First-principles data

compound	symmetry	system	functional	remark	²⁷Al isotropic hyperfine coupling constant [MHz]	²⁷Al dipolar hyperfine coupling b (A<sub>∥</sub> = a<sub>iso</sub> + 2b) [MHz]
alpha-aluminium oxide	-	iridium replacing aluminum, charge -2, spin 1, about C3 symmetry, nucleus: Al with 6 O at 1.78 to 2.00 Å, 3.63 Å from the atom with the most spin, mean of 3 alike	PBEsol on HSE06 geometries	this charge is never the stable one; the isotropic part lacks core polarization	3.07	0.44
wurtzite aluminum nitride	P6<sub>3</sub>mc	defect pair of interstitial hydrogen and lithium replacing aluminum, charge 0, spin 1/2, about Cs symmetry, nucleus: Al with 4 N at 1.87 to 1.89 Å, 1.89 Å from the atom with the most spin, mean of 2 alike	HSE06 hybrid DFT	the isotropic part lacks core polarization	-28.0	1.05